Simulation summary

When a surface Mo atom (bonded to H, O and 10 Mo, and to Ge of the adsorbate; 1.1 Å below the adsorbate-free surface's top heavy atom; one of 2 alike) beside reacted GeH4 (split into GeH3 (on Mo) and H (on Mo)) on O-covered Mo(110) (0.50 ML, threefold sites, 2×1) (coverage 0.89 per nm²) is calculated with PBEsol ΔSCF on r²SCAN+rVV10 geometries (remark: its lab check passed, but had no case like this; other products may be lower), the Mo 3d5/2 BE (vs. EF, one-point calibration to experiment) is 227.98 eV and the molybdenum 3d5/2 core-electron binding energy shift (ΔCEBE) from the same level in the substrate is 0.09 eV.
When an In atom (bonded to 4 O at 1.99 to 2.17 Å) in amorphous In-Ga-Zn oxide (In:Ga:Zn = 2:1:1) (defect-free, quenched sample 5) is calculated with LAK on r²SCAN geometries (remark: such values missed their lab check, which had only other elements; a learned potential made the glass), the quadrupole coupling constant C_Q of ¹¹⁵In is -274 MHz.
When tBuCOOH adsorbed on α-cristobalite SiO2(101) with 2.4 OSiMe3 and 2.4 OH per nm² (coverage 0.61 per nm², intact) is calculated with r²SCAN+rVV10 (remark: one of several forms of this termination; at best metastable, as a reacted form is lower in r2SCAN+rVV10), the surface distortion energy is 0.11 eV, the adsorbate preparation energy is 0.03 eV, the interaction energy of adsorbate and substrate frozen in their adsorbed geometries is -0.87 eV and the nonlocal correlation contribution to the adsorption energy (dispersion) is -0.37 eV.
When the reaction H2Se(g) → SeH* + H* (dissociative adsorption) at the two atoms of one dimer (bare Si and bare Si) on otherwise Cl-covered Si(001)-2×1 (2.36 nm² cell) is calculated with HSE06-D3(BJ)//r²SCAN+rVV10 with a ωB97M-V cluster correction (remark: not checked against measurements), the adsorption energy before reaction, E(adsorbed) − E(separated) is -1.27 eV and the E_rxn (product vs. separated reactants) is -2.99 eV.
We ran r²SCAN on HSE06 geometries on oxygen-site carbon in monoclinic ZrO2 (charge +3, spin 1/2, on the O site with 3 Zr at a mean 2.09 Å, about C1 symmetry) and found that its total net spin on carbon atoms is 0.51 electrons, its total net spin on oxygen atoms is 0.29 electrons and its total net spin on zirconium atoms is 0.20 electrons.
When a suspended (110)-oriented film, 1.9 nm in thickness, of RuAl [Pm-3m] (9 atomic layers, with 7.9 H atoms/nm² adsorbed in an ordered layer on the top face, 300 K, current along [1-10]) is calculated with DFT-r2SCAN (remark: not checked against measurements; a slightly lower magnetic state may exist; for the clean film: magnetic here, unlike the bulk, perhaps spuriously; for the clean film: functionals differ widely on its moments), the G_bal/G_bal,clean along the same crystal direction is 0.937.
When the gas-phase reaction Ru(cyclo[CHCHCHCHN])(EtCp) + Si(OH)(NH2)3 → Ru(cyclo[CHCHCHCHN])(OSi(NH2)3) + EtCpH (second reactant: a molecular model of a silanol on nitride; surface modeled: silicon nitride; EtCpH: 1-ethylcyclopentadiene) is calculated with transition-state theory with Eckart tunneling on ωB97M-V//ωB97X-D3(BJ) (remark: not checked against measurements; another of the model's groups binds in the highest saddle, which may lie too low; part of the path wasn't followed, so the barrier may be higher), the common logarithm of the limiting high-pressure reaction probability per collision at 100 °C is -31.2, the common logarithm of the limiting high-pressure reaction probability per collision at 200 °C is -26.3, the common logarithm of the limiting high-pressure reaction probability per collision at 300 °C is -23.0 and the common logarithm of the limiting high-pressure reaction probability per collision at 400 °C is -20.7.
When Ru(C6H6)(chd) adsorbed on Ru(0001) precovered with 1.3 C6H6 per nm² (1.59 nm² cell, chd: 1,3-cyclohexadiene) is calculated with optB88-vdW//rev-vdW-DF2 (remark: the same calculation in rev-vdW-DF2 missed its lab check on clean surfaces), the adsorption energy E_ads (negative = bound) is -1.22 eV and the adsorption energy difference from the bare surface (positive if weaker) is 0.43 eV.
We ran HSE06 on r²SCAN geometries on an In atom (bonded to 5 O and 1 H; to 5 O without the defect; 2.18 Å from the defect) at interstitial H (charge -1; as H on metal; nearest metals Zn at 1.7 Å, Zn at 1.9 Å, In at 2.2 Å, Ga at 2.7 Å and Ga at 3.1 Å) in melt-quenched amorphous InGaZnO4 (quench rate 3 K/ps) (remark: such values missed their lab check, which had only other elements; a learned potential made the glass; usually not the lowest form at this charge; includes a lasting rearrangement of the glass) and found that its quadrupole coupling constant C_Q of ¹¹⁵In is 211 MHz.
We ran transition-state theory on r²SCAN+rVV10 on the reaction OH* + Hthd → thd* + H2O (Hthd = 2,2,6,6-tetramethyl-3,5-heptanedione (enol)) on a-HfO2 with an OH site density of 6.7 sites/nm² (2.39 nm² cell, gas at 10 Pa) (remark: this method missed its lab check on sticking probabilities; no saddle was found; one patch of a glass that a learned potential made; with estimated vibrations) and found that its log10 of the reaction probability per surface collision at 250 °C is 0.0.
We ran ωB97M-V//ωB97X-D3(BJ) on the gas-phase oxidative-addition pathway from RuCl2(CO)2 + Si2H6 to Ru(SiH3)2Cl2(CO)2 (remark: this method missed its lab check on activation energies) and found that its 298 K activation enthalpy for the triplet channel measured from the separated-reactant asymptote is 46.4 kJ mol⁻¹.
When gaseous SiMe3(SH) (name: trimethyl(sulfanyl)silane) is calculated with PBE0-D3(BJ)//ωB97X-D3(BJ) (remark: not checked against measurements), the vertical ionization potential is 9.09 eV and the AIE is 8.85 eV.
When Ti(CH3CH(CH2)CH3)Br3* → Ti(CH3C(CH2)CH3)Br3* + H* on the Al-terminated Al3Ti(110) surface is calculated with harmonic transition-state theory on rev-vdW-DF2 (remark: this method missed its lab check on barriers; further bonds break past the saddle), the 200 °C forward rate constant, log10(k/s⁻¹) is 5.9, the 300 °C forward rate constant, log10(k/s⁻¹) is 7.2, the 400 °C forward rate constant, log10(k/s⁻¹) is 8.1 and the log10 of the reverse rate constant in s⁻¹ at 300 °C, per site at unit coverages is 10.2.
When an O atom (bonded to 3 In; 2.66 Å from the defect) at an O vacancy holding one H (charge -1; as H on metal; the missing O was bonded to 3 In and 1 Zn; nearest metals In at 1.7 Å, In at 2.0 Å, In at 2.3 Å, In at 3.5 Å and In at 3.9 Å) in amorphous oxide with a metal composition of In:Ga:Zn = 10:1:1 is calculated with DFT-r2SCAN (remark: not checked against measurements; a learned potential made the glass; it may ionize in a larger cell; metals trap two of the electrons, and in HSE06 such forms are almost never as stable as charge +1; without the cell's charged background, about 0.2 eV higher per unit of positive charge; with the core hole its sign may differ), the initial-state ΔBE(O 1s) vs. the O mean in the defect-free film is -0.12 eV and the O 1s BE shift (initial state only, same atom, defective minus pristine) is -0.13 eV.
When a C atom (bonded to 3 H and C) of intact adsorbed EtSH on bare Rh(111) (coverage 1.01 per nm²) is calculated with r²SCAN ΔSCF on r²SCAN+rVV10 geometries (remark: not checked against measurements; at best metastable, as a reacted form is lower), the initial-state part of the C 1s shift (relative to C bonded to 3 H and C in gaseous EtSH, after adding the adsorbate-free surface's work function) is 1.31 eV.
When a C atom (bonded to H and 2 C; one of 4 alike) of intact adsorbed benzotriazole on Ir(111) with a quarter monolayer of O adsorbed at fcc hollows in a (2×2) pattern (coverage 0.98 per nm²) is calculated with RPBE ΔSCF on r²SCAN+rVV10 geometries (remark: not checked against measurements; a charge-transfer final state, so the main line may lie higher), the core-level C 1s binding-energy shift (relative to C bonded to H and 2 C in gaseous benzotriazole, 1.38 and 1.40 Å from its heavy neighbours, after adding the adsorbate-free surface's work function) is -0.61 eV.
We ran RPBE//rev-vdW-DF2 on Al–H bond cleavage in adsorbed AlH on Co(0001), leaving Al* and H* (remark: the saddle is mainly another motion than the bond's breaking) and found that its reaction barrier measured from the adsorbed reactant is 0.76 eV.
We ran r²SCAN+rVV10 on oxygen-deficient antipolar Pbca Hf0.5Zr0.5O2 with cation fractions of 6.25% La and 3.12% Si compensated by vacancies at 1.56% of the oxygen positions (stress-free, one quasi-random Zr15Hf14La2SiO63 cell) and found that its average effective coordination number of La is 6.6, its average length of bonds to La is 2.405 Å, its average effective coordination number of Hf is 6.6, its average length of bonds to Hf is 2.126 Å, its average effective coordination number of Zr is 6.7 and its average length of bonds to Zr is 2.149 Å.
When lanthanum-doped HfO2, monoclinic P21/c polymorph, 6.25% cation-site substitution, 1.56% of O sites vacant as compensation (clamped to the polar phase's (001) plane at -2% biaxial strain, in its own lowest orientation, one quasi-random Hf30La2O63 cell) is calculated with r²SCAN+rVV10, the V per cation is 33.75 Å^3 and the average biaxial film stress σf (compressive negative) is -9.3 GPa.
When H trapped at a vacancy of Si in Ni2Si [Pnma] is calculated with DFT-r2SCAN (remark: not checked against measurements), the log₁₀(N_vac/N_host) for a trapped H fraction of 0.5 at T = 100 °C is -16.1, the log₁₀(N_vac/N_host) for a trapped H fraction of 0.5 at T = 400 °C is -9.1 and the log₁₀(N_vac/N_host) for a trapped H fraction of 0.5 at T = 800 °C is -5.8.
We ran ωB97M-V/SMD//B3LYP-D4 with 12 explicit outer waters plus a DLPNO-CCSD(T) correction found without them on the aqueous half-reaction [Pd(OH)2(H2O)4]²⁺ + 2 e⁻ ⇌ [Pd(OH)2(H2O)2] + 2 H2O (remark: the method's mean absolute error on like measurements is 0.09 V; a structure keeps a stray imaginary mode) and found that its standard electrode potential vs SHE is 1.40 V.
When the gas-phase protolysis Rh(CH2CHCH2)3 + HCOOH → Rh(CH2CHCH2)2(HCOO) + CH3CHCH2 is calculated with ωB97X-D3(BJ), the ΔSr(T = 298 K, P = 1 bar) is 10.6 J/(mol K) and the zero-point vibrational energy contribution to the heat of reaction is -2.6 kJ mol⁻¹.
We ran PBE0-D3(BJ)//ωB97X-D3(BJ) on the gas-phase dissociation WO(OH)2 → W(OH)2 + O (remark: not checked against measurements; a ground state's spin is unsure) and found that its bond cleavage energy at 0 K is 7.50 eV.
We ran PBE0-D3(BJ)//ωB97X-D3(BJ) on IrO2⁻ formation by electron attachment to gas-phase IrO2H with loss of a neutral hydrogen atom (remark: not checked against measurements) and found that its thermochemical onset at 0 K is -0.04 eV.
We ran HSE06 band edges on the r²SCAN+rVV10 line-up on a shorted BaTiO3-based FeCAP (P4mm phase, (001) orientation) with Ir(001) electrodes (16 cation planes thick, ending in TiO2 below and BaO above, fcc Ir strained to fit the film, abrupt single-domain model, polarized toward the top interface) (remark: this method missed its lab check) and found that its electron barrier Φe at the interface with negative bound polarization charge is 0.84 eV, its electron barrier height for polarization directed toward the interface is 1.38 eV, its p-type Schottky barrier with polarisation pointing away from the interface is 2.51 eV and its Φp (P pointing toward the interface) is 1.97 eV.
When a surface Al atom (bonded to 3 N, and to Cl of the adsorbate; 0.1 Å below the adsorbate-free surface's top heavy atom; one of 2 alike) beside intact adsorbed SiH2Cl2 on bare AlN (10-10) substrate (coverage 1.08 per nm²) is calculated with r²SCAN+rVV10 (remark: at best metastable, as a reacted form is lower), the smallest bond length d(Al–N) is 1.77 Å, the longest Al–N bond is 1.85 Å and the interatomic distance of the Al-Cl bond (substrate to adsorbate) is 2.60 Å.
When the reaction NH2N* → NHN* + H* on N-terminated ε-TaN(10-11) is calculated with RPBE//rev-vdW-DF2 (remark: not checked against measurements), the reaction energy at infinite separation of the adsorbed species is -0.90 eV.
When the reaction Ru(tmm)(CO)3 → Ru(tmm)(CO)2* + CO* (Ru(tmm)(CO)3 = tricarbonyl(trimethylenemethane)ruthenium) at a full inhibitor layer of 2,2,6,6-tetramethyl-3,5-heptanedione (enol) (bound by Hthd → C11H19O2* + ½ H2; 1.3 per nm²) on clean (111) surface of copper (1.48 nm² cell) is calculated with optB88-vdW//r²SCAN+rVV10 (remark: not checked against measurements; the inhibitors move aside, over an unknown barrier; the top may be a constrained point on the way into the layer), the transition-state energy relative to the separated reactants is 0.07 eV and the ΔETS, inhibited minus uninhibited surface, each at its best site is 0.11 eV.
When an O vacancy with added 2 F near the interface of amorphous HfO2 on amorphous InGaZnO4 (2.4 Å into the amorphous InGaZnO4 from interface 1) is calculated with DFT-HSE06 (remark: one site in one model; includes a wider rearrangement of the stack; a lower structure may be missing; not checked against measurements), the passivation energy with respect to molecular F2 for EF at midgap of amorphous InGaZnO4 (exothermic < 0) is -3.98 eV and the passivation reaction energy (negative if exothermic) from 2 HF, releasing H2, Fermi level at mid-gap of amorphous InGaZnO4 is 1.83 eV.
When a 6-atom Cu cluster on monolayer MoSe2 (lowest form found, unreacted with the surface) is calculated with r²SCAN+rVV10 (remark: this method missed its lab check), the cluster binding energy per atom vs. separated adatoms on the surface (positive = bound) is 1.00 eV, the energy to remove one atom from the cluster as an isolated adatom is 1.89 eV, the energy per atom relative to the bulk metal is 1.52 eV, the Eb/n relative to isolated gas-phase atoms (positive = bound) is 2.62 eV, the E_4 + E_2 − EN (adsorbed clusters, N the total number of atoms) is 2.55 eV and the E_3 + E_3 − EN (adsorbed clusters, N the total number of atoms) is 2.68 eV.
We ran r²SCAN+rVV10 with PBEsol's Born charges and ε∞ on (Al, Ta) co-doped anatase TiO2 (4 Al_Ti + 4 Ta_Ti in 8 f.u.) (lowest arrangement found, stress-free, space group P2/c, the ideal anatase cell's axes a ≤ b, single domain at 0 K and fixed strain) (remark: this method missed its lab check) and found that its lowest principal static dielectric constant is 12.0, its intermediate principal static dielectric constant is 12.9 and its static dielectric constant εs (largest principal component) is 14.5.
We ran B3LYP-D4/C-PCM with no outer waters on [In(C2O4)(H2O)4]⁺(aq) (octahedral, singlet, ligand bound by 2 carboxyl O; ligand, in any protonation state: oxalate) and found that its In–O coordination distance for the bound carboxyl group is 2.147 Å, its length of the shortest In–OH₂ bond is 2.201 Å and its longest In–OH2 bond length is 2.231 Å.